compound	system	theory	remark	static dielectric constant perpendicular to c at fixed strain	static dielectric constant parallel to c at constant strain, ε∥^S
(Be, Hf)-codoped w-AlN with Be on 4.17% and Hf on 4.17% of cation sites	fully relaxed Al44Be2Hf2N48 supercell, one special quasi-random structure	r2SCAN+rVV10	-	8.19	9.84
GaN (wurtzite), Y content 16.7% of cation sites	(0001) epitaxial film, -1% biaxial strain, alloy modeled by one Ga40Y8N48 SQS	r2SCAN+rVV10	not checked against measurements	10.45	12.20
GaN (wurtzite), Sc content 33.3% of cation sites	(0001) epitaxial film, +1% biaxial strain, alloy modeled by one Ga32Sc16N48 SQS	r²SCAN	not checked against measurements	10.94	13.90
Ga0.75Sc0.25N (wurtzite), La content 12.5% of cation sites	fully relaxed Ga30Sc12La6N48 supercell, one special quasi-random structure	DFT-LDA	not checked against measurements	13.22	17.17
Al0.75Sc0.25N (wurtzite), B content 4.17% of cation sites	fully relaxed Al34Sc12B2N48 supercell, one special quasi-random structure	HSE	-	9.25	12.46
ZnO (wurtzite), Mg content 16.7% of cation sites	(0001) epitaxial film, 0% biaxial strain, alloy modeled by one Zn40Mg8O48 SQS	r2SCAN+rVV10	not checked against measurements	7.92	8.80
AlN (wurtzite), In content 8.33% of cation sites	(0001) epitaxial film, -1% biaxial strain, alloy modeled by one Al44In4N48 SQS	DFT-LDA	not checked against measurements	8.22	9.63
(Ca, Si)-codoped w-GaN with Ca on 8.33% and Si on 8.33% of cation sites	fully relaxed Ga40Ca4Si4N48 supercell, one special quasi-random structure	r²SCAN	not checked against measurements	10.17	11.10
(Na, Ga)-codoped w-ZnO with Na on 4.17% and Ga on 4.17% of cation sites	fully relaxed Zn44Na2Ga2O48 supercell, one special quasi-random structure	r²SCAN	not checked against measurements	8.68	9.56
GaN (wurtzite), La content 16.7% of cation sites	(0001) epitaxial film, -3% biaxial strain, alloy modeled by one Ga40La8N48 SQS	r2SCAN+rVV10	not checked against measurements	12.22	14.08
(Be, Sn)-codoped w-AlN with Be on 16.7% and Sn on 16.7% of cation sites	fully relaxed Al32Be8Sn8N48 supercell, one special quasi-random structure	HSE	-	9.29	10.88
ZnO (wurtzite), Cd content 8.33% of cation sites	fully relaxed Zn44Cd4O48 supercell, one special quasi-random structure	DFT-LDA	not checked against measurements	9.91	10.62
AlN (wurtzite), La content 8.33% of cation sites	fully relaxed Al44La4N48 supercell, one special quasi-random structure	r²SCAN	-	9.46	11.35
w-Zn0.67Mg0.33O containing uncompensated V_O at 2.08% of the O sites	fully relaxed Zn32Mg16O47 supercell, one special quasi-random structure	r²SCAN	not checked against measurements	7.72	8.66
S-doped wurtzite Zn0.67Mg0.33O (2.08% anion substitution)	fully relaxed Zn32Mg16O47S supercell, one special quasi-random structure	DFT-LDA	not checked against measurements	7.65	8.63
wurtzite GaN with Be on 18.8% of the cation sites and compensating vacancies on 6.25% of the N sites	stress-free, one quasi-random Ga39Be9N45 cell	r²SCAN	not checked against measurements	9.18	10.43
AlN (wurtzite), Nd content 4.17% of cation sites	fully relaxed Al46Nd2N48 supercell, one special quasi-random structure	HSE	-	8.28	9.83
wurtzite Al0.75Sc0.25N with P on 8.33% of the anion sites	stress-free, one quasi-random Al36Sc12P4N44 cell	GGA-PBEsol	-	10.78	15.46
GaN (wurtzite), Gd content 33.3% of cation sites	(0001) epitaxial film, +3% biaxial strain, alloy modeled by one Ga32Gd16N48 SQS	r2SCAN+rVV10	not checked against measurements	13.10	16.81
(Mg, Ta)-codoped w-AlN with Mg on 4.17% and Ta on 2.08% of cation sites	fully relaxed Al45Mg2TaN48 supercell, one special quasi-random structure	HSE	-	7.93	9.59
wurtzite AlN with Zn on 16.7% of the cation sites and Ti on 16.7% of the cation sites	(0001) film at -3% biaxial strain, one quasi-random Al32Zn8Ti8N48 cell	DFT-LDA	not checked against measurements	10.07	11.70
wurtzite Al0.75Sc0.25N with Zn on 8.33% of the cation sites and Hf on 8.33% of the cation sites	stress-free, one quasi-random Al28Sc12Hf4Zn4N48 cell	HSE	-	9.61	13.77
AlN (wurtzite), Dy content 33.3% of cation sites	fully relaxed Al32Dy16N48 supercell, one special quasi-random structure	r²SCAN	-	10.29	13.33
Ga0.75Sc0.25N (wurtzite), La content 2.08% of cation sites	fully relaxed Ga35Sc12LaN48 supercell, one special quasi-random structure	r²SCAN	not checked against measurements	10.87	13.16